Calculated properties

## Zn2MgTe3(110) (Cmc21), 12.8 Å thick film
PBEsol results
electron affinity (EA): 3.43 eV

## BiLuO3(11-20) (R3c), 8.8 Å thick film
r2SCAN results
electron affinity (EA): 3.23 eV

## hafnium germanate(100) (I41/amd), 10.0 Å thick film
HSE06 results
electron affinity (EA): 3.23 eV

## 16H polytype of cadmium iodide (P63mc), 2D sheet, 1 layer thick
r2SCAN+D3(BJ) results
electron affinity (EA): 3.72 eV

## TiTl2LiCl6(10-10) (P-3m1), 11.9 Å thick film
MS-PBEl results
electron affinity (EA): 3.60 eV

## Sb3AsS6 (Pmc21), 2D sheet, 1 layer thick
vdW-DF2 results
remark: doubtful
electron affinity (EA): 5.09 eV

## GaInPSb(11-20) (P3m1), 8.4 Å thick film
r2SCAN results
electron affinity (EA): 3.86 eV

## TlO4Br(001) (Pnma), 11.4 Å thick film
MS0 results
electron affinity (EA): 3.94 eV

## YScAl2N4 (R3m), (11-20) surface, 6.2 Å film
r2SCAN results
electron affinity (EA): 2.05 eV

## SrMn2F6 (P-31m), (10-11) surface, 14.0 Å film
HISS results
electron affinity (EA): 1.76 eV

## Li3Cs2I5(010) (C2/m), 7.0 Å thick film
PBEsol results
electron affinity (EA): 1.79 eV

## GaIn3Se3S, zinc-for-gallium substitution (Zn_Ga) (next to 1 In, 1 S and 2 Se) in a sheet, 1 of 4 replaced
PBEsol results
electron affinity (EA): 5.56 eV